DFT results

* MnCo₃Ru₂ [Amm2, No. 38]: r2SCAN meta-GGA (remark: doubtful: it includes the strain energy of another functional's geometry) energy of mixing ΔE_mix (reference states: MnRu₅ and MnCo₅, both in space group Amm2) 178.3 meV per atom
* MnCo₄Ru [Amm2, No. 38]: r2SCAN meta-GGA (remark: doubtful: it includes the strain energy of another functional's geometry) energy of mixing ΔE_mix (reference states: MnRu₅ and MnCo₅, both in space group Amm2) 128.1 meV per atom